Simulation summary

According to PET-OMat-S (machine-learned potential), monoclinic HfSSe3Te2Zr2 (#8) (remark: doubtful: it includes the strain energy of another functional's geometry) has an energy of mixing from Hf3SSe3Te2 and Zr3SSe3Te2 in the Cm structure of -3.461 meV/atom.